Computed values

Pb2ZrTiO6 (PZT 50/50) [Cm], -1.5% biaxial strain in the (010) plane; DFT-HSE06; calculated direct gap Eg,dir: 3.702 eV; E(ε) − E(0): 4.626 meV per atom; mean in-plane normal stress in the tension-positive convention: -3.690 GPa
ScTlGeF6 [P312]; DFT-r2SCAN (remark: without LO-TO splitting); ω_max(Γ): 475 cm-1
CdIn2S4 (cadmium indium sulfide) [I-42m], +1.5% shear strain between [001] and [100]; r2SCAN+SOC; calculated energy gap: 1.78 eV [expt.: unstrained CdIn2S4 (spinel, Fd-3m): band gap 2.28 eV (300 K, indirect, allowed, optical)]
RbCuTe [P-6m2]; DFT-PBEsol (remark: doubtful); average electronic part of the relative permittivity: 8.276; average κL at 300 K: 2.539 W/m-K; lattice thermal conductivity perpendicular to the c axis at 300 K: 3.153 W/m-K; lattice thermal conductivity κL along c at 300 K: 1.309 W/m-K; mean phonon thermal conductivity κph at 300 K, excluding phonon-isotope scattering: 2.571 W/m-K; directionally averaged long-wavelength refractive index: 2.877